monolayer GeS (SnS type), +4% strain in the AC direction, ZZ lattice constant fixed, relaxed from a polar geometry
functional: DFT-LDA
remark: not checked against measurements
armchair lattice constant: 4.123 Å
length of the zigzag lattice vector: 3.715 Å
out-of-plane distance Δz between the two surface atomic planes: 2.44 Å
in-plane polar displacement of the cations along the armchair (AC) direction: 0.417 Å
in-plane component of the 2D polarization: 408 pC/m
mean effective charge of a metal cation over its polar off-centre shift: 4.7 e

monolayer GeSe (SnS type), +4% zigzag strain, transverse lattice parameter fixed, optimized from a polar starting geometry
functional: r²SCAN+rVV10
remark: not checked against measurements
armchair lattice constant: 4.616 Å
length of the zigzag lattice vector: 3.923 Å
out-of-plane distance Δz between the two surface atomic planes: 2.57 Å
in-plane polar displacement of the cations along the armchair (AC) direction: 0.600 Å
in-plane component of the 2D polarization: 455 pC/m
mean effective charge of a metal cation over its polar off-centre shift: 4.3 e